m-hafnium dioxide, (Ta_Hf–Si_Hf) defect complex, charge 0, spin 1/2, about C1 symmetry, nucleus: O with 1 Si at 1.67 Å and 2 Hf at 2.11 to 2.17 Å, 1.67 Å from the atom with the most spin
functional: HSE06
isotropic ¹⁷O hyperfine coupling a: -50.8 MHz
axial ¹⁷O hyperfine coupling b (A∥ = a + 2b): -9.28 MHz
quadrupole coupling eQVzz/h of ¹⁷O: -3.01 MHz
field-gradient asymmetry η: 0.61
net spin on the atom (in its Voronoi cell): 0.055 electrons
net s spin on the atom (in its PAW sphere): 0.006 electrons